First-principles data

[HISS + transition-state theory with r2SCAN prefactors] H_i in low-density a-InGaZnO₄ (ρ = 4.75 g/cm³), mean over samples (remark: a learned potential made the glass; the activation energy is too high, to judge by measurements): lg(D / cm² s⁻¹) at 100 °C for q = +1 = -23.1, lg(D / cm² s⁻¹) at 200 °C for q = +1 = -18.5, lg(D / cm² s⁻¹) at 300 °C for q = +1 = -15.6, lg(D / cm² s⁻¹) at 400 °C for q = +1 = -13.5